| Formula | Symmetry | Theory | Bulk modulus under hydrostatic pressure [GPa] |
|---|---|---|---|
| BeB2S4 | I-4 | r2SCAN, under hydrostatic pressure | 96 |
| Bi₂Se₃ | Immm, #71 | r2SCAN+rVV10, under hydrostatic pressure | 26 |